First-principles data

Co2AlSn2 (P-3m1) (-1% biaxial strain in the (10-10) plane) was studied in HSE06, where its calculated electronic band gap equals 0.0 eV.